DFT results

OH-terminated amorphous SiO2 (4.1 OH nm⁻²), bis(ethylbenzene)molybdenum adsorbed on a full inhibitor layer of trimethoxy(propyl)silane (bound by Si(nPr)(OMe)3 + H* → SiC5H13O2* + CH4O; 2.8 per nm²), surface cell area 1.45 nm², p = 10 Pa by transition-state theory on HSE06-D3(BJ)//r2SCAN+rVV10 (remark: not checked against measurements; one patch of a glass that a learned potential made; the slab has a lower form; with estimated vibrations) => log10(θ) at adsorption-desorption equilibrium for the intact molecule, 250 °C, reactions ignored -8.4